Simulation summary

compound & system & functional & remark & energy of the proposed path's top relative to the gas-phase reactant [eV] \\
\hline
conversion of adsorbed BH$_{3}$ to adsorbed BH$_{2}$ plus adsorbed hydrogen on Ir(211) covered beforehand by 1.6 hfac per nm² & 1.82 nm² cell, hfac: hexafluoroacetylacetonate & RPBE//rev-vdW-DF2 & no saddle, as the path falls straight to the products; a reactant or product has no intact minimum; further bonds break past the saddle & -1.96 \\
splitting of RhF$_{6}$* into RhF$_{5}$* and F* on Si-terminated RhSi(011) in the MnP structure type, indexed with b < a < c, precovered by 12.6 Si per square nanometre & periodic surface cell of 1.58 square nanometres & optB88-vdW//rev-vdW-DF2 & the same calculation in rev-vdW-DF2 missed its lab check on clean surfaces' barriers; the surface itself rearranges; the layer rearranges into a higher form than its reference, and a lower one may exist; the search may have missed a lower arrangement of the layer; no saddle was found on the path; further bonds break past the saddle & -8.14 \\
reaction MoCp2Cl2* → MoCpCl2* + (Cp)* on Mo(110) precovered with 5.7 CH3 per nm² & periodic surface cell of 1.75 square nanometres & optB88-vdW//rev-vdW-DF2 & the same calculation in rev-vdW-DF2 missed its lab check on clean surfaces' barriers; any barrier to entering the layer is left out; no saddle, and the path may rise further & -0.60 \\
reaction Rh(Me-amd)(CO)2* → Rh(CO)2* + Me-amd* on Rh(111) precovered with 11.4 Al per nm² & 1.57 nm² cell, Me-amd: N,N'-dimethylacetamidinate & r2SCAN+rVV10//rev-vdW-DF2 & the same calculation in rev-vdW-DF2 missed its lab check on clean surfaces' barriers; the layer has a lower arrangement that the search missed; the surface itself rearranges; the search may have missed a lower arrangement of the layer; no saddle, as the path falls straight to the products; the slab's lower magnetic state isn't used; the top lies below the separated reactants or products & -4.37 \\
reaction CoCp(CO)2* → CoCp(CO)* + CO* on Co/Si-terminated CoSi(100) precovered with 2.6 N(CH3)2 per nm² & periodic surface cell of 1.56 square nanometres & optB88-vdW//rev-vdW-DF2 & the same calculation in rev-vdW-DF2 missed its lab check on clean surfaces' barriers; no saddle, as the path falls straight to the products & -1.62 \\
dissociation of adsorbed Al(C$_{2}$H$_{5}$)$_{3}$ into adsorbed Al(C$_{2}$H$_{5}$)$_{2}$ and C$_{2}$H$_{5}$ on Al-terminated Al$_{3}$Ta(110) with 17.9 preadsorbed Ta atoms per nm² & periodic surface cell of 1.4 square nanometres & rev-vdW-DF2 & this method missed its lab check on clean surfaces' barriers; no saddle, as the path falls straight to the products; the top lies below the separated reactants or products & -3.45 \\
decomposition of Si$_{3}$H$_{8}$* to SiH$_{3}$SiH$_{2}$SiH$_{2}$* + H* over silicon-terminated NbSi$_{2}$(10$\bar{1}$2) with preadsorbed chlorine (9.1 atoms/nm²) & periodic surface cell of 1.53 square nanometres & rev-vdW-DF2 & this method missed its lab check on clean surfaces' barriers; the layer has a lower arrangement that the search missed; the surface itself rearranges; the layer rearranges into a higher form than its reference, and a lower one may exist; the search may have missed a lower arrangement of the layer; may include a further rebuilding of the surface; the barrier may be far too high, as the top wasn't joined to the reactant; getting through the layer probably has a higher barrier; no saddle, as the path falls straight to the products; further bonds break past the saddle & 0.17 \\
reaction TiBr4* → TiBr3* + Br* on Al-terminated γ-TiAl(110) precovered with 3.7 CH3CH(CH2)CH3 per nm² & periodic surface cell of 1.37 square nanometres & RPBE//rev-vdW-DF2 & the surface itself rearranges; the layer rearranges into a higher form than its reference, and a lower one may exist; may include a further rebuilding of the surface; getting through the layer probably has a higher barrier; no saddle, as the path falls straight to the products & 2.14 \\
decomposition of SiH$_{3}$CH$_{3}$* to SiH$_{2}$CH$_{3}$* + H* over silicon-terminated Mo$_{3}$Si(110) with preadsorbed molybdenum (17.7 atoms/nm²) & periodic surface cell of 1.35 square nanometres & optB88-vdW//rev-vdW-DF2 & the same calculation in rev-vdW-DF2 missed its lab check on clean surfaces' barriers; no saddle, as the path falls straight to the products; a reactant or product has no intact minimum; further bonds break past the saddle & -1.19 \\
Al(CH$_{3}$)$_{2}$Cl* → Al(CH$_{3}$)Cl* + CH$_{3}$* on Al-terminated Al$_{3}$Ti(110) with 8.6 CH$_{3}$ nm⁻² preadsorbed & periodic surface cell of 1.4 square nanometres & r2SCAN+rVV10//rev-vdW-DF2 & the same calculation in rev-vdW-DF2 missed its lab check on clean surfaces' barriers; the layer has a lower arrangement that the search missed; the surface itself rearranges; the layer rearranges into a lower form than its reference; the layer is metastable; no saddle, as the path falls straight to the products; a reactant or product has no intact minimum & 0.56 \\